Computed values

r2SCAN gives NaMnS2 (space group Pmn21, No. 31) an n-type DOS effective mass of 2.9 m₀, an effective DOS Nc (T = 300 K) of 1.3e+20 cm^-3, an E(next same-spin CB) − E(lowest CB) of 0.00 eV, a hole effective mass of 1.1 m₀, an effective hole mass for density of states calculations of 2.9 m₀ and an effective density of states at the valence band edge at 300 K of 1.2e+20 cm^-3.

r2SCAN gives Li3Tb2DyS6 (space group C2/m, No. 12) an n-type DOS effective mass of 1.2 m₀, an effective DOS Nc (T = 300 K) of 3.2e+19 cm^-3, an energy offset of the second conduction band from the first of 0.63 eV, a hole effective mass of 0.96 m₀, an effective hole mass for density of states calculations of 2.7 m₀ and an effective density of states at the valence band edge at 300 K of 1.1e+20 cm^-3.

r2SCAN gives CaBiPuO6 (space group P-31c, No. 163) an n-type DOS effective mass of 19 m₀, an effective DOS Nc (T = 300 K) of 2.1e+21 cm^-3, an E(next same-spin CB) − E(lowest CB) of 0.00 eV, an energy distance to the bottom of the conduction band of opposite spin of 0.19 eV, a hole effective mass of 4.3 m₀ and an effective hole mass for density of states calculations of 7.1 m₀.

r2SCAN gives NpTa2N5 (space group Cmcm, No. 63) an n-type DOS effective mass of 3.5 m₀, an effective DOS Nc (T = 300 K) of 1.6e+20 cm^-3, an E(next same-spin CB) − E(lowest CB) of 0.01 eV, a hole effective mass of 1.6 m₀, an effective hole mass for density of states calculations of 2.5 m₀ and an effective density of states at the valence band edge at 300 K of 1e+20 cm^-3.

r2SCAN+rVV10 gives C19H19NO (space group Cc, No. 9) an n-type DOS effective mass of 2.6 m₀, an effective DOS Nc (T = 300 K) of 1.1e+20 cm^-3, an energy offset of the second conduction band from the first of 0.08 eV, a hole effective mass of 6.2 m₀, an effective hole mass for density of states calculations of 11 m₀ and an effective density of states at the valence band edge at 300 K of 9e+20 cm^-3.

r2SCAN+U predicts that TlFePaO5 (space group P-1, No. 2) has an n-type DOS effective mass of 2.1 m₀, an effective DOS Nc (T = 300 K) of 7.8e+19 cm^-3, an E(next same-spin CB) − E(lowest CB) of 1.92 eV, a hole effective mass of 5.9 m₀, an effective hole mass for density of states calculations of 9.4 m₀ and an effective density of states at the valence band edge at 300 K of 7.3e+20 cm^-3.

r2SCAN+rVV10 predicts that C18H17ClN2O2 (space group P-1) has an n-type DOS effective mass of 9.8 m₀, an effective DOS Nc (T = 300 K) of 7.7e+20 cm^-3, an energy offset of the second conduction band from the first of 0.02 eV, a hole effective mass of 21 m₀, an effective hole mass for density of states calculations of 13 m₀ and an effective density of states at the valence band edge at 300 K of 1.1e+21 cm^-3.

r2SCAN predicts that Ga2MoO4(SeO3)2 (space group Pnma, No. 62) has an n-type DOS effective mass of 8.1 m₀, an effective DOS Nc (T = 300 K) of 5.8e+20 cm^-3, an energy offset of the second conduction band from the first of 0.00 eV, a hole effective mass of 5.1 m₀, an effective hole mass for density of states calculations of 4.6 m₀ and an effective density of states at the valence band edge at 300 K of 2.5e+20 cm^-3.

r2SCAN+rVV10 predicts that Rb3Sm2AcTe6 (space group C2/m) has an n-type DOS effective mass of 1.2 m₀, an effective DOS Nc (T = 300 K) of 3.3e+19 cm^-3, an energy offset of the second conduction band from the first of 0.24 eV, a hole effective mass of 0.65 m₀, an effective hole mass for density of states calculations of 1.2 m₀ and an effective density of states at the valence band edge at 300 K of 3.2e+19 cm^-3.

r2SCAN gives KAc(NH2)4 (space group C2/c) an n-type DOS effective mass of 0.46 m₀, an effective DOS Nc (T = 300 K) of 7.8e+18 cm^-3, an energy offset of the second conduction band from the first of 1.64 eV, a hole effective mass of 5.4 m₀, an effective hole mass for density of states calculations of 5.0 m₀ and an effective density of states at the valence band edge at 300 K of 2.8e+20 cm^-3.

r2SCAN+rVV10 gives SrEuGeSe4 (space group Ama2, No. 40) an n-type DOS effective mass of 0.52 m₀, an effective DOS Nc (T = 300 K) of 9.3e+18 cm^-3, an E(next same-spin CB) − E(lowest CB) of 0.57 eV, an effective hole mass for density of states calculations of 39 m₀, an effective density of states at the valence band edge at 300 K of 6.2e+21 cm^-3 and a separation of the two highest valence bands in the VBM spin channel of 0.00 eV.

r2SCAN+rVV10 gives NH4BeCl3 (space group P1, No. 1) an n-type DOS effective mass of 0.46 m₀, an effective DOS Nc (T = 300 K) of 7.9e+18 cm^-3, an energy offset of the second conduction band from the first of 1.08 eV, a hole effective mass of 11 m₀, an effective hole mass for density of states calculations of 7.3 m₀ and an effective density of states at the valence band edge at 300 K of 5e+20 cm^-3.

r2SCAN+rVV10 gives RbBiCuBr6 (space group P1) an n-type DOS effective mass of 11 m₀, an effective DOS Nc (T = 300 K) of 8.9e+20 cm^-3, an E(next same-spin CB) − E(lowest CB) of 2.61 eV, a hole effective mass of 11 m₀, an effective hole mass for density of states calculations of 9.5 m₀ and an effective density of states at the valence band edge at 300 K of 7.4e+20 cm^-3.

r2SCAN+U+rVV10 gives PbMnVCl6 (space group P-31c, No. 163) an n-type DOS effective mass of 2.0 m₀, an effective DOS Nc (T = 300 K) of 7.1e+19 cm^-3, an E(next same-spin CB) − E(lowest CB) of 0.25 eV, a hole effective mass of 25 m₀, an effective hole mass for density of states calculations of 24 m₀ and an effective density of states at the valence band edge at 300 K of 2.9e+21 cm^-3.

r2SCAN+rVV10 predicts that Tl4AtCl3 (space group Cmmm, No. 65) has an n-type DOS effective mass of 0.54 m₀, an effective DOS Nc (T = 300 K) of 9.9e+18 cm^-3, an energy offset of the second conduction band from the first of 0.12 eV, a hole effective mass of 0.38 m₀, an effective hole mass for density of states calculations of 0.41 m₀ and an effective density of states at the valence band edge at 300 K of 6.7e+18 cm^-3.

r2SCAN gives NaAm(CO3)2 (space group Pmc21, No. 26) an n-type DOS effective mass of 8.9 m₀, an effective DOS Nc (T = 300 K) of 6.6e+20 cm^-3, an E(next same-spin CB) − E(lowest CB) of 0.00 eV, a hole effective mass of 45 m₀, an effective hole mass for density of states calculations of 20 m₀ and an effective density of states at the valence band edge at 300 K of 2.2e+21 cm^-3.

r2SCAN predicts that Ag2PdF8 (space group C2/m, No. 12) has an n-type DOS effective mass of 4.4 m₀, an effective DOS Nc (T = 300 K) of 2.3e+20 cm^-3, an E(next same-spin CB) − E(lowest CB) of 0.09 eV, a hole effective mass of 4.6 m₀, an effective hole mass for density of states calculations of 8.5 m₀ and an effective density of states at the valence band edge at 300 K of 6.3e+20 cm^-3.

r2SCAN predicts that Ca2TaN3 (space group Cmc21) has an n-type DOS effective mass of 0.67 m₀, an effective DOS Nc (T = 300 K) of 1.4e+19 cm^-3, an energy offset of the second conduction band from the first of 0.77 eV, a hole effective mass of 1.2 m₀, an effective hole mass for density of states calculations of 2.4 m₀ and an effective density of states at the valence band edge at 300 K of 9.2e+19 cm^-3.

r2SCAN+rVV10 gives CsFe4HC13O13 (space group Cc, No. 9) an n-type DOS effective mass of 21 m₀, an effective DOS Nc (T = 300 K) of 2.4e+21 cm^-3, an energy offset of the second conduction band from the first of 0.00 eV, an effective hole mass for density of states calculations of 24 m₀, an effective density of states at the valence band edge at 300 K of 2.9e+21 cm^-3 and an energy offset between the first and second valence bands of 0.00 eV.

r2SCAN gives Gd3NbO7 (space group Cmcm, No. 63) an n-type DOS effective mass of 3.8 m₀, an effective DOS Nc (T = 300 K) of 1.9e+20 cm^-3, an E(next same-spin CB) − E(lowest CB) of 0.00 eV, a hole effective mass of 2.1 m₀, an effective hole mass for density of states calculations of 2.4 m₀ and an effective density of states at the valence band edge at 300 K of 9.1e+19 cm^-3.

r2SCAN+U predicts that Li3FeIrO5 (space group P-1) has an n-type DOS effective mass of 20 m₀, an effective DOS Nc (T = 300 K) of 2.2e+21 cm^-3, an E(next same-spin CB) − E(lowest CB) of 0.00 eV, a hole effective mass of 4.9 m₀, an effective hole mass for density of states calculations of 6.8 m₀ and an effective density of states at the valence band edge at 300 K of 4.5e+20 cm^-3.

In the lab, CdTe (F-43m) shows a hole mass of 0.63 m_e. r2SCAN+rVV10 predicts that CdTe (space group Pnma, No. 62) has an n-type DOS effective mass of 0.46 m₀, an effective DOS Nc (T = 300 K) of 7.8e+18 cm^-3, an energy offset of the second conduction band from the first of 0.46 eV, a hole effective mass of 0.42 m₀, an effective hole mass for density of states calculations of 0.61 m₀ and an effective density of states at the valence band edge at 300 K of 1.2e+19 cm^-3.

r2SCAN+rVV10 predicts that RbAc2PaS6 (space group R3, No. 146) has an n-type DOS effective mass of 31 m₀, an effective DOS Nc (T = 300 K) of 4.3e+21 cm^-3, an energy offset of the second conduction band from the first of 0.18 eV, a hole effective mass of 4.0 m₀, an effective hole mass for density of states calculations of 3.4 m₀ and an effective density of states at the valence band edge at 300 K of 1.6e+20 cm^-3.

r2SCAN gives K2AgClF6 (space group P-1, No. 2) an n-type DOS effective mass of 4.7 m₀, an effective DOS Nc (T = 300 K) of 2.6e+20 cm^-3, an energy offset of the second conduction band from the first of 2.87 eV, a hole effective mass of 7.1 m₀, an effective hole mass for density of states calculations of 13 m₀ and an effective density of states at the valence band edge at 300 K of 1.2e+21 cm^-3.

r2SCAN+rVV10 predicts that Rb2Pt3Te4 (space group Fmmm, No. 69) has an n-type DOS effective mass of 0.85 m₀, an effective DOS Nc (T = 300 K) of 2e+19 cm^-3, an energy offset of the second conduction band from the first of 0.83 eV, a hole effective mass of 0.53 m₀, an effective hole mass for density of states calculations of 0.73 m₀ and an effective density of states at the valence band edge at 300 K of 1.6e+19 cm^-3.

r2SCAN gives CsReOF6 (space group P21/c) an n-type DOS effective mass of 33 m₀, an effective DOS Nc (T = 300 K) of 4.7e+21 cm^-3, an energy offset of the second conduction band from the first of 0.00 eV, an effective hole mass for density of states calculations of 48 m₀, an effective density of states at the valence band edge at 300 K of 8.5e+21 cm^-3 and an energy offset between the first and second valence bands of 0.00 eV.

r2SCAN predicts that Ba8Sr3CaW4O24 (space group P-1, No. 2) has an n-type DOS effective mass of 1.2 m₀, an effective DOS Nc (T = 300 K) of 3.3e+19 cm^-3, an energy offset of the second conduction band from the first of 0.01 eV, a hole effective mass of 6.5 m₀, an effective hole mass for density of states calculations of 7.8 m₀ and an effective density of states at the valence band edge at 300 K of 5.5e+20 cm^-3.

r2SCAN+rVV10 gives TlAcI (space group R-3m) an n-type DOS effective mass of 1.4 m₀, an effective DOS Nc (T = 300 K) of 4.4e+19 cm^-3, an energy offset of the second conduction band from the first of 0.73 eV, a hole effective mass of 0.82 m₀, an effective hole mass for density of states calculations of 0.77 m₀ and an effective density of states at the valence band edge at 300 K of 1.7e+19 cm^-3.

r2SCAN gives Na2ZrGeS5 (space group Cmc21, No. 36) an n-type DOS effective mass of 0.69 m₀, an effective DOS Nc (T = 300 K) of 1.4e+19 cm^-3, an energy offset of the second conduction band from the first of 0.31 eV, a hole effective mass of 1.3 m₀, an effective hole mass for density of states calculations of 4.1 m₀ and an effective density of states at the valence band edge at 300 K of 2.1e+20 cm^-3.

r2SCAN+U+rVV10 predicts that RbZnCrCl6 (space group P312) has an n-type DOS effective mass of 10 m₀, an effective DOS Nc (T = 300 K) of 7.9e+20 cm^-3, an E(next same-spin CB) − E(lowest CB) of 0.00 eV, an energy distance to the bottom of the conduction band of opposite spin of 1.10 eV, a hole effective mass of 12 m₀ and an effective hole mass for density of states calculations of 7.8 m₀.

r2SCAN predicts that Na3Ca3GaP4 (space group P63mc, No. 186) has an n-type DOS effective mass of 0.37 m₀, an effective DOS Nc (T = 300 K) of 5.7e+18 cm^-3, an energy offset of the second conduction band from the first of 0.77 eV, a hole effective mass of 0.53 m₀, an effective hole mass for density of states calculations of 0.66 m₀ and an effective density of states at the valence band edge at 300 K of 1.3e+19 cm^-3.

r2SCAN+rVV10 gives C5H5NO3SZn (space group P21/c, No. 14) an n-type DOS effective mass of 5.4 m₀, an effective DOS Nc (T = 300 K) of 3.1e+20 cm^-3, an energy offset of the second conduction band from the first of 0.00 eV, a hole effective mass of 4.6 m₀, an effective hole mass for density of states calculations of 6.6 m₀ and an effective density of states at the valence band edge at 300 K of 4.2e+20 cm^-3.